Task: estimate the RPBE ΔSCF on r2SCAN+rVV10 geometries result for a surface Ir atom (bonded to 9 Ir, and to Cl and Al of the adsorbate; 0.1 Å above the adsorbate-free surface's top heavy atom) beside the adsorbed product of the step AlCl3 → AlCl2* + Cl* on bare Ir(111) (coverage 0.98 per nm²) (remark: its lab check passed, but had no case like this; the product may have lower forms).
Answer: Ir 4f7/2 binding energy (referenced to the Fermi level, calibrated to one measured line) 60.51 eV and Ir 4f7/2 CLS relative to the substrate component -0.30 eV